A surface Ru atom (bonded to H and 9 Ru; level with the adsorbate-free surface's top heavy atom; one of 2 alike) beside reacted HCOOH (split into CHO2 (on Ru) and H (on Ru)) on uncovered (0001) face of ruthenium (θ = 0.99 nm⁻²) was studied in PBEsol ΔSCF on r2SCAN+rVV10 geometries (remark: other products may be lower), where its E_B(Ru 3d5/2) (E_F = 0, calibrated to one experimental line) equals 279.63 eV and its ruthenium 3d5/2 core-electron binding energy shift (ΔCEBE) from the same level in the substrate equals -0.37 eV.